Computed values

PbEu2S3 in P-3m1 was studied in r²SCAN+rVV10, where its site-projected magnetic moment of Eu equals 6.79 μB.

Within r²SCAN+rVV10, triclinic C9H13EuN4O9 in P-1, triclinic is found to have a site-projected magnetic moment of Eu of 5.99 μB.

Li3Ce3MnSe8 in R-3m was studied in r²SCAN, where its site-projected magnetic moment of Ce equals 0.76 μB and its site-projected magnetic moment of Mn equals 4.02 μB.

monoclinic Zr5Mn in C2/m, monoclinic was studied in r²SCAN, where its site-projected magnetic moment of Mn equals 3.51 μB.